Ti(CH3C(CH2)CH3)F3(ad) → TiF3(ad) + CH3C(CH2)CH3(ad) (γ-TiAl(110) slab, Al termination)
functional: harmonic transition-state theory on optB88-vdW//rev-vdW-DF2
remark: the same calculation in rev-vdW-DF2 missed its lab check on barriers
log10 of the forward rate coefficient in s⁻¹ at 200 °C: 4.1
log10 of the forward rate coefficient in s⁻¹ at 300 °C: 5.6
log10 of the forward rate coefficient in s⁻¹ at 400 °C: 6.6
300 °C reverse rate constant per site at unit coverages, log10(k/s⁻¹): 6.7

the reaction AlH3Br* → AlH3* + Br* on Al-terminated Al3Ti(110)
functional: harmonic transition-state theory on rev-vdW-DF2
remark: this method missed its lab check on barriers
log10 of the forward rate coefficient in s⁻¹ at 200 °C: 9.5
log10 of the forward rate coefficient in s⁻¹ at 300 °C: 10.1
log10 of the forward rate coefficient in s⁻¹ at 400 °C: 10.6
300 °C reverse rate constant per site at unit coverages, log10(k/s⁻¹): 10.8

elementary step CH3C(O)CHC(CH2)O* + O* → CH2C(O)CHC(CH2)O* + OH* on Ni(111)
functional: harmonic transition-state theory on r2SCAN+rVV10//rev-vdW-DF2
remark: the same calculation in rev-vdW-DF2 missed its lab check on barriers; the barrier may be too low, as DFT didn't follow the whole path
log10 of the site-normalized forward rate constant in s⁻¹ at unit coverages, 200 °C: 3.4
log10 of the site-normalized forward rate constant in s⁻¹ at unit coverages, 300 °C: 5.0
log10 of the site-normalized forward rate constant in s⁻¹ at unit coverages, 400 °C: 6.2
300 °C reverse rate constant per site at unit coverages, log10(k/s⁻¹): 5.4

MoO2Br2* dissociation to MoOBr2* + O* on NH/Mo(110) with 7.1 NH species/nm², supercell area of 1.12 nm²
functional: harmonic transition-state theory on RPBE//rev-vdW-DF2
remark: the layer rearranges into a higher form than its reference, and a lower one may exist; the layer has a lower arrangement that the search missed; the search may have missed a lower arrangement of the layer; may be too fast, as any rise to the separated fragments isn't counted
log10 of the forward rate coefficient in s⁻¹ at 200 °C: 7.1
log10 of the forward rate coefficient in s⁻¹ at 300 °C: 8.1
log10 of the forward rate coefficient in s⁻¹ at 400 °C: 8.8

elementary step CH3NC(CH3)NCH2* + O* → CH3NC(CH3)NCH* + OH* on Ir(111)
functional: harmonic transition-state theory on r2SCAN+rVV10//rev-vdW-DF2
remark: the same calculation in rev-vdW-DF2 missed its lab check on barriers
log10 of the site-normalized forward rate constant in s⁻¹ at unit coverages, 200 °C: -1.4
log10 of the site-normalized forward rate constant in s⁻¹ at unit coverages, 300 °C: 1.2
log10 of the site-normalized forward rate constant in s⁻¹ at unit coverages, 400 °C: 2.9
300 °C reverse rate constant per site at unit coverages, log10(k/s⁻¹): 3.6

elementary step CH3CH* + * → CH2CH* + H* on C54-TiSi2(111) with Si termination
functional: harmonic transition-state theory on r2SCAN+rVV10//rev-vdW-DF2
remark: the same calculation in rev-vdW-DF2 missed its lab check on barriers
log10 of the forward rate coefficient in s⁻¹ at 200 °C: 7.5
log10 of the forward rate coefficient in s⁻¹ at 300 °C: 8.5
log10 of the forward rate coefficient in s⁻¹ at 400 °C: 9.1
300 °C reverse rate constant per site at unit coverages, log10(k/s⁻¹): 7.5

decomposition SiH2F* → SiH2* + F* over Ni-terminated δ-Ni2Si(100), indexed with b < a < c
functional: harmonic transition-state theory on optB88-vdW//rev-vdW-DF2
remark: the same calculation in rev-vdW-DF2 missed its lab check on barriers
log10 of the forward rate coefficient in s⁻¹ at 200 °C: 0.5
log10 of the forward rate coefficient in s⁻¹ at 300 °C: 2.7
log10 of the forward rate coefficient in s⁻¹ at 400 °C: 4.3
300 °C reverse rate constant per site at unit coverages, log10(k/s⁻¹): 9.6

the reaction Al(CH3CH(CH2)CH3)* → Al* + CH3CH(CH2)CH3* on Al/Ni-terminated NiAl(110)
functional: harmonic transition-state theory on r2SCAN+rVV10//rev-vdW-DF2
remark: the same calculation in rev-vdW-DF2 missed its lab check on barriers; the saddle has no imaginary mode on a rigid slab
log10 of the forward rate coefficient in s⁻¹ at 200 °C: -4.9
log10 of the forward rate coefficient in s⁻¹ at 300 °C: -2.0
log10 of the forward rate coefficient in s⁻¹ at 400 °C: 0.1
300 °C reverse rate constant per site at unit coverages, log10(k/s⁻¹): 10.0

reaction Ru(CH3NC(CH2)NCH3)(Me-amd)(CO)2* → Ru(Me-amd)(CO)2* + CH3NC(CH2)NCH3* on Ru(10-11), Me-amd: N,N'-dimethylacetamidinate
functional: harmonic transition-state theory on r2SCAN+rVV10//rev-vdW-DF2
remark: the same calculation in rev-vdW-DF2 missed its lab check on barriers
log10 of the forward rate coefficient in s⁻¹ at 200 °C: 6.0
log10 of the forward rate coefficient in s⁻¹ at 300 °C: 7.3
log10 of the forward rate coefficient in s⁻¹ at 400 °C: 8.3
300 °C reverse rate constant per site at unit coverages, log10(k/s⁻¹): -1.0

RhSi(011) surface reaction cyclo[CH(SiCl2)CHCHCHCH]* → cyclo[CH(SiCl)CHCHCHCH]* + Cl* (MnP-type phase, silicon termination, unit cell with b < a < c)
functional: harmonic transition-state theory on r2SCAN+rVV10//rev-vdW-DF2
remark: the same calculation in rev-vdW-DF2 missed its lab check on barriers
log10 of the forward rate coefficient in s⁻¹ at 200 °C: 7.7
log10 of the forward rate coefficient in s⁻¹ at 300 °C: 8.6
log10 of the forward rate coefficient in s⁻¹ at 400 °C: 9.2
300 °C reverse rate constant per site at unit coverages, log10(k/s⁻¹): 9.4

elementary step O2* → 2 O* on Al3Sc(111) with mixed Al/Sc termination
functional: harmonic transition-state theory on rev-vdW-DF2
remark: this method missed its lab check on barriers; it probably has a faster way to split
log10 of the forward rate coefficient in s⁻¹ at 200 °C: 13.0
log10 of the forward rate coefficient in s⁻¹ at 300 °C: 13.0
log10 of the forward rate coefficient in s⁻¹ at 400 °C: 13.0
300 °C reverse rate constant per site at unit coverages, log10(k/s⁻¹): -34.7
log₁₀ of the surface reaction probability per collision from the gas phase at 300 °C: 0.0

SiBr* dissociation to Br* and Si* on the W(110) surface
functional: harmonic transition-state theory on optB88-vdW//rev-vdW-DF2
remark: the same calculation in rev-vdW-DF2 missed its lab check on barriers; the saddle is mainly another motion than the bond's breaking
log10 of the forward rate coefficient in s⁻¹ at 200 °C: 9.2
log10 of the forward rate coefficient in s⁻¹ at 300 °C: 9.7
log10 of the forward rate coefficient in s⁻¹ at 400 °C: 10.1
300 °C reverse rate constant per site at unit coverages, log10(k/s⁻¹): 2.8

the reaction Al(acac)(CH3)* → Al(CH3)* + acac* on Rh(211), acac: acetylacetonate
functional: harmonic transition-state theory on rev-vdW-DF2
remark: this method missed its lab check on barriers; DFT didn't follow the whole path
log10 of the forward rate coefficient in s⁻¹ at 200 °C: 0.8
log10 of the forward rate coefficient in s⁻¹ at 300 °C: 3.1
log10 of the forward rate coefficient in s⁻¹ at 400 °C: 4.7
300 °C reverse rate constant per site at unit coverages, log10(k/s⁻¹): 5.0

reaction Mo((CH3)3CN)2(N(CH3)2)2* → Mo(CH3C(CH2)(CH3)N)((CH3)3CN)(N(CH3)2)2* + H* on Mo/N-terminated β-Mo2N(001)
functional: harmonic transition-state theory on RPBE//rev-vdW-DF2
remark: the program warned about an electronic state
log10 of the forward rate coefficient in s⁻¹ at 200 °C: 3.2
log10 of the forward rate coefficient in s⁻¹ at 300 °C: 4.7
log10 of the forward rate coefficient in s⁻¹ at 400 °C: 5.8
300 °C reverse rate constant per site at unit coverages, log10(k/s⁻¹): 3.8
log₁₀ of the surface reaction probability per collision from the gas phase at 300 °C: -12.7

surface reaction SiF2CH3_ads → CH3_ads + SiF2_ads on tetragonal MoSi2(112), Si termination
functional: harmonic transition-state theory on RPBE//rev-vdW-DF2
remark: only an estimate, as no saddle converged
log10 of the forward rate coefficient in s⁻¹ at 200 °C: -0.5
log10 of the forward rate coefficient in s⁻¹ at 300 °C: 1.6
log10 of the forward rate coefficient in s⁻¹ at 400 °C: 3.2
300 °C reverse rate constant per site at unit coverages, log10(k/s⁻¹): 3.1

the reaction AlF2* → AlF* + F* on Al-terminated RuAl(100)
functional: harmonic transition-state theory on rev-vdW-DF2
remark: this method missed its lab check on barriers
log10 of the forward rate coefficient in s⁻¹ at 200 °C: 6.8
log10 of the forward rate coefficient in s⁻¹ at 300 °C: 7.9
log10 of the forward rate coefficient in s⁻¹ at 400 °C: 8.7
300 °C reverse rate constant per site at unit coverages, log10(k/s⁻¹): 10.9